Zn2FeMnZr4 (P4/mmm) (1 + 1 superlattice) was studied in PBEsol, where its formation enthalpy equals -0.23 eV per atom.

Within MACE-MPA-0 (machine-learned potential), SnNi2Co2Si (Pmc21) (1 + 1 superlattice) is found to have a modulus of rigidity (Hill average) of 58.21 GPa, a modulus of elasticity (Hill average) of 156.4 GPa, an ω_max(Γ) of the simulation cell of 344.4 1/cm, a Poisson's ratio from the Hill-averaged bulk and shear moduli of 0.343, a polycrystalline longitudinal sound velocity of 5.331 km/s and a polycrystalline transverse sound velocity of 2.605 km/s.